Computed values

| compound | symmetry | system | theory | result |
|---|---|---|---|---|
| B4Co2Mo | Immm, No. 71 | - | r2SCAN | highest phonon energy 100 meV |
| NiBr2 | R-3m | at 300 K | r2SCAN+U+rVV10 | frequency below which heat is carried (50%) 69 cm-1; frequency below which heat is carried (90%) 116 cm-1 |
| Ba2MgP2 | Ibam, No. 72 | - | r2SCAN+rVV10 and r2SCAN | strongest infrared line 273 cm-1; strongest infrared line's intensity 686 km/mol; total infrared intensity 2853 km/mol; highest polar longitudinal frequency 343 cm-1 |
| Ca3SiO | Imma | - | r2SCAN | strongest infrared line 165 cm-1; strongest infrared line's intensity 924 km/mol; total infrared intensity 4684 km/mol; highest polar longitudinal frequency 396 cm-1 |